Computed values

Q: What does LDA give for a Pb dopant on a Mn site (Pb$_\text{Mn}$) in B2 NiMn (Pm-3m) (1 out of 16)?
A: The density of electronic states g(E) within roughly 0.4 eV on either side of the Fermi level is 0.910 states/eV per atom, the spin polarisation near the Fermi level is -35.43 %, the total spin magnetic moment of the cell is 63.37 μB and the maximum local spin moment is 3.404 μB.

Q: What does PBEsol give for a Cd dopant on a Li site (Cd$_\text{Li}$) in Li$_{2}$CaGe (Fm-3m) (1 out of 32)?
A: The density of electronic states g(E) within roughly 0.4 eV on either side of the Fermi level is 0.150 states/eV per atom.

Task: estimate the HSE06 result for a Cd dopant on a Zn site (Cd$_\text{Zn}$) (4-fold site) in Ca$_{2}$Zn$_{3}$GaGe$_{4}$ (C222) (1 out of 9).
Answer: density of electronic states g(E) within roughly 0.4 eV on either side of the Fermi level 0.182 states/eV per atom

Q: What does r²SCAN give for a Zn dopant on a Pt site (Zn$_\text{Pt}$) in Pt$_{2}$NiAl$_{3}$ (P-4m2) (1 out of 8)?
A: The density of electronic states g(E) within roughly 0.4 eV on either side of the Fermi level is 0.495 states/eV per atom.

Task: estimate the HSE06 result for a Cu dopant on a Ni site (Cu$_\text{Ni}$) (next to 3 Fe and 9 Ni) in Fe$_{3}$Co$_{3}$Ni$_{4}$ (P3m1) (with 25% copper).
Answer: density of electronic states g(E) within roughly 0.4 eV on either side of the Fermi level 0.391 states/eV per atom, spin polarisation near the Fermi level -42.32 %, total spin magnetic moment of the cell 17.88 μB and maximum local spin moment 3.330 μB

Q: What does BEEF-vdW give for MoSi$_{3}$C$_{4}$ (Pmm2)?
A: The density of electronic states g(E) within roughly 0.4 eV on either side of the Fermi level is 0.302 states/eV per atom.

Task: estimate the HSE03 result for ScRhGa$_{5}$ (P4/mmm).
Answer: density of electronic states g(E) within roughly 0.4 eV on either side of the Fermi level 0.254 states/eV per atom

Task: estimate the optB88-vdW result for the neutral As vacancy (V$_\text{As}$) (next to 3 Al and 3 In) in In$_{3}$AlAs$_{4}$ (R-3m) (32 atoms/cell) (remark: doubtful).
Answer: density of electronic states g(E) within roughly 0.4 eV on either side of the Fermi level 0.410 states/eV per atom